Computed values

crystal	case	theory	remark	result
H at an interstitial site in amorphous In-Al-Zn oxide (In:Al:Zn = 3:1:2 at. ratio)	simulation cell of 154 atoms, sample ID 2, Fermi level at the conduction band bottom, energies vs. ½H₂	HISS	a learned potential made the glass; not checked against measurements	formation energy at the most stable site in charge state +1 -0.95 eV; lowest formation energy over sites at charge -1, considering only hydride configurations at -1 0.21 eV
interstitial H in amorphous In-Si-O with an In/Si atomic ratio of 14/1	simulation cell of 152 atoms, sample ID 6, Fermi level at the conduction band bottom, energies vs. ½H₂	DD-PBE0	a learned potential made the glass; not checked against measurements	formation energy at the most stable site in charge state +1 -1.39 eV; lowest formation energy over sites at charge -1, considering only hydride configurations at -1 1.01 eV
interstitial H in amorphous Sn-Zn-O with an Sn/Zn atomic ratio of 1/1	simulation cell of 155 atoms, sample ID 5, Fermi level at the conduction band bottom, energies vs. ½H₂	HSE06	a learned potential made the glass; not checked against measurements; includes a lasting rearrangement of the glass	minimum E_form over sites (q = -1, hydroxyl next to 2 trapped electrons) 0.21 eV
interstitial H in amorphous Sn-Zn-O with an Sn/Zn atomic ratio of 1/2	simulation cell of 154 atoms, sample ID 3, Fermi level at the conduction band bottom, energies vs. ½H₂	HISS	a learned potential made the glass; not checked against measurements	formation energy at the most stable site in charge state +1 -0.78 eV; lowest formation energy over sites at charge -1, considering only hydride configurations at -1 0.08 eV